Computed values

HSE06 on r²SCAN geometries gives an O atom (bonded to 3 Ga at 1.86 to 1.93 Å) in amorphous InGaZnO<sub>4</sub> quenched at 3 K/ps (quenched, defect-free, sample ID 2) (remark: such values missed their lab check; a learned potential made the glass) a ¹⁷O quadrupole coupling constant (C_Q) of 6.57 MHz.